First-principles data

HfSiO4 (I41/amd), Fe on Hf's site, charge -1, spin 5/2, about D2d symmetry, nucleus: O with 1 Si at 1.61 Å, 1 Hf at 2.06 Å and 1 Fe at 2.32 Å, 2.32 Å from the atom with the most spin, mean of 4 alike
functional: DD-PBE0 on HSE06 geometries
a_iso(¹⁷O): -6.26 MHz
¹⁷O anisotropic HFCC A_aniso (A∥ = A_iso + 2A_aniso): -2.60 MHz
¹⁷O quadrupolar coupling constant CQ: -2.92 MHz
site spin magnetisation (Voronoi-cell integration): 0.059 electrons

a-Ga-Zn-O (cation ratio Ga:Zn = 5:1), O atom (bonded to 2 Ga and 1 Zn; to 3 Ga and 1 Zn without the defect; 3.19 Å from the defect) at an O vacancy holding one H (charge -1; as H on metal; the missing O was bonded to 3 Ga; nearest metals Ga at 1.9 Å, Ga at 2.0 Å, Ga at 2.5 Å, Ga at 2.9 Å and Zn at 3.0 Å)
functional: r²SCAN
remark: such values missed their lab check; a learned potential made the glass; metals trap two of the electrons; includes a lasting rearrangement of the glass
¹⁷O quadrupole coupling C_Q (eQV_zz/h): 4.37 MHz
EFG asymmetry parameter η: 0.53

inverse spinel Zn2SnO4 (P4_122), titanium interstitial defect (Ti_i)
functional: HSE06
remark: a lower state may be missing; the guest may have taken a host atom's site; this method missed its lab check on levels
zero-phonon line for hole capture in charge state +3: 2.26 eV
Franck–Condon shift for hole capture at charge +3: 1.02 eV
⟨ħω⟩ (h⁺ capture, initial q = +3): 69 meV
lower limit of the Huang-Rhys parameter for hole capture at q = +3: 14.8
classical activation barrier to radiationless hole capture at a centre of charge +3: 0.37 eV
PL peak position for radiative hole capture by the +3 charge state: 1.24 eV

Ni3Si (Pm-3m)
functional: RPBE on r2SCAN geometries
ΔHf: -0.4 eV/atom
observed: formation enthalpy -148.5 kJ/mol (L12)

MgO, oxygen interstitial (O_i), total magnetic moment 0 μB for q = 0 and 1 μB for q = -1
functional: DD-r2SCAN
remark: a lower electronic state was found; one charge is never the lowest (negative U); from an extrapolated curve; such values missed their lab check
energy released on relaxing charge state -1 from the equilibrium geometry of charge state 0 to its own: 4.44 eV
S (q = -1, from the q = 0 geometry): 57

Ge, vacancy–lithium complex (Va_Ge–Li_i), total magnetic moment 1 μB for q = -2 and 0 μB for q = -3
functional: HISS
remark: this method missed its lab check
(2-/3-) triple acceptor level above the valence band: 0.69 eV
(2-/3-) triple acceptor level below the conduction band: 0.37 eV

interstitial O in non-crystalline Ga-Zn oxide of metal ratio Ga:Zn = 1:1, site that relaxes to a peroxide ion in charge state 0, with one O bonded to two Ga at 1.92 and 1.93 Å and the second O to two Zn at 2.04 and 2.13 Å
functional: DD-PBE0
remark: a learned potential made the glass; not checked against measurements, and a related check on crystals missed; a single hole may be bound too weakly; one site in one model; may include the glass's own relaxation; includes a lasting rearrangement of the glass; a lower form of another sort isn't counted
correlation energy U: -1.20 eV

SiMe3(NMe2) adsorbed on GaN(10-10), with one F on each top Ga and one H on each top N, adsorbed without dissociation, 1.01/nm²
functional: r2SCAN+rVV10
surface preparation energy (distortion to the adsorption geometry): 0.02 eV
deformation energy of the adsorbate: 0.02 eV
interaction energy between the distorted adsorbate and distorted surface: -0.76 eV
nonlocal dispersion contribution to the adsorption energy: -0.41 eV

clean Mo(110) surface, C atom (bonded to 3 H and C) of intact adsorbed HNEtMe, surface coverage 0.89 nm⁻²
functional: PBEsol ΔSCF on r2SCAN+rVV10 geometries
remark: its lab check passed, but had no case like this
C 1s BE (vs. EF, one-point calibration to experiment): 284.91 eV

gaseous Mn(SiH3)(CO)5, name: pentacarbonyl(silyl)manganese
functional: G0W0@ωB97X-D3(BJ)//ωB97X-D3(BJ)
remark: not checked against measurements
ionisation energy of occupied level 13, counted from the highest, degenerate levels grouped: 19.2 eV
ionisation energy of occupied level 14, counted from the highest, degenerate levels grouped: 20.2 eV
ionisation energy of occupied level 15, counted from the highest, degenerate levels grouped: 35.1 eV

gas-phase ligand exchange Cu(P(CH3)3)(acac) + Al(CH3)3 → Cu(P(CH3)3)(CH3) + Al(acac)(CH3)2, acac: acetylacetonate
functional: transition-state theory with Eckart tunneling on PBE0-D3(BJ)//ωB97X-D3(BJ)
remark: not checked against measurements; a far lower saddle may exist; overstated, as the saddle lies below the reactants
log10(k∞/cm³ molecule⁻¹ s⁻¹) at 100 °C: -12.5
log10(k∞/cm³ molecule⁻¹ s⁻¹) at 200 °C: -13.3
log10(k∞/cm³ molecule⁻¹ s⁻¹) at 300 °C: -13.8
log10(k∞/cm³ molecule⁻¹ s⁻¹) at 400 °C: -14.2

Ru(CO)5 adsorbed on the Al/Ru termination of RuAl(110)
functional: rev-vdW-DF2
remark: a pose with a barely broken bond is lower; some starts fell apart, so it may be short-lived
maximum C–O bond distance in the adsorbate: 1.25 Å